## near-interfacial V_O defect with one S atom added, a-Al₂O₃ on a-InGaZnO₄, 1.5 angstroms inside the InGaZnO₄ (amorphous) from interface 1
HISS results
remark: one site in one model; a metastable level in HSE06; the same calculation in HSE06 missed its lab check
+1/0 CTL referenced to the VBM of amorphous InGaZnO₄: 1.60 eV

## near-interfacial V_O defect with one N atom added, a-SiO₂ on a-InGaZnO₄, 2.2 angstroms inside the InGaZnO₄ (amorphous) from interface 1
HSE06 results
remark: one site in one model; a metastable level; includes a wider rearrangement of the stack; this method missed its lab check
+1/0 CTL referenced to the VBM of amorphous InGaZnO₄: 1.49 eV